Ba4SbTe2Cl [I4/mmm, no. 139], (100) slab, 6.9 Å thin film
functional: PBEsol
electron affinity: 2.52 eV

Ta4TiC5 [Immm], (010) surface, 6.6 Å film
functional: PBEsol
surface energy: 1.84 J/m2

WVO4 [I41md, no. 109], N atom occupying an O lattice site (next to 2 V and 1 W), doped with 12.5% nitrogen
functional: r²SCAN
lattice constant a: 6.627 Å
lattice constant c: 5.707 Å
mean distance from the doped site to its 3 nearest neighbours: 1.868 Å
change in volume per atom: 0.460 %

Cs4RhO4 [C2/m, no. 12], (010) slab, 9.9 Å thin film
functional: AM05
largest spin moment on one atom: 1.467 μB

LaPdPb [P-62m, no. 189]
functional: r²SCAN
lattice constant a: 7.856 Å
lattice constant c: 4.219 Å
density: 9.999 g/cm³
mean distance to the nearest neighbour: 3.010 Å
shortest distance between two atoms: 2.901 Å

BaIr [R-3m], (11-20) surface, 8.7 Å film
functional: PBEsol
work function: 2.52 eV

La6CoZn2 [P-62m, no. 189]
functional: r²SCAN
lattice constant a: 8.788 Å
lattice constant c: 3.814 Å

Ir2AuZn3 [P4/mmm, no. 123], Mg atom occupying a Zn lattice site (next to 4 Au, 4 Ir and 6 Zn), 1 in every 12 substituted
functional: r2SCAN+SOC
density of states within about 0.4 eV of the Fermi level: 0.342 states/eV per atom

zinc metasilicate [Pnma, no. 62], In atom occupying a Si lattice site, doped with 25% indium
functional: MVS
remark: doubtful: the moment doesn't fit the electron count, so bands are partly filled on this k-mesh
net spin moment of the cell: 0.896 μB
largest spin moment on one atom: 0.206 μB

BaAu2GaAl [P4/nmm]
functional: HISS
theoretical band gap: 0.00 eV

Rh2Co3 [R-3m, no. 166], (10-11) slab, 4.5 Å thin film
functional: r²SCAN
magnetic moment: 1.67 μB/atom

Mg5Pd2Cu [Pbam, no. 55], Al atom occupying a Mg lattice site (13-fold site), 1 in every 20 substituted
functional: SG4
remark: doubtful: it includes the strain energy of another functional's geometry
substitution energy: -0.46 eV

Au3Ag7In2 [P2/m, no. 10]
functional: r²SCAN
density of states within about 0.4 eV of the Fermi level: 0.297 states/eV per atom

Zr4MoC4 [I4/m, no. 87]
functional: TASK
theoretical band gap: 0.00 eV

tetragonal potassium niobium oxide, Ni atom occupying a Nb lattice site, doped with 25% nickel
functional: rVV10+U
remark: doubtful: the moment doesn't fit the electron count, so bands are partly filled on this k-mesh
net spin moment of the cell: 2.08 μB
largest spin moment on one atom: 1.246 μB

ordered Ga0.625Al0.375As0.125Sb0.875 [Pmm2, no. 25]
functional: optB86b-vdW
theoretical widest gap near the Fermi level: 0.251 eV
theoretical gap between filled and empty levels: 0.251 eV